Calculated properties

According to DD-PBE0 on HSE06 geometries, In on P's site in zinc-blende InP (F-43m) (charge 0, spin 1, about C3v symmetry, nucleus: In with 4 P at 2.54 to 2.56 Å, 6.56 Å from the atom with the most spin, mean of 3 alike) (remark: the isotropic part lacks core polarization) has a ¹¹⁵In isotropic hyperfine constant of 16.7 MHz and an anisotropic ¹¹⁵In hyperfine interaction constant b (A∥ = a + 2b) of 2.15 MHz. According to HSE, Sn on In's site next to Zn on In's site in bixbyite In2O3 (Ia-3) (charge +1, spin 1/2, on the In site with 6 O at a mean 2.19 Å and the In site with 6 O at a mean 2.19 Å, about C1 symmetry, nucleus: In with 6 O at 2.15 to 2.19 Å, 2.17 Å from the atom with the most spin) (remark: a lower, rearranged state exists; the isotropic part lacks core polarization) has a ¹¹⁵In isotropic hyperfine constant of -119 MHz and an anisotropic ¹¹⁵In hyperfine interaction constant b (A∥ = a + 2b) of -3.30 MHz.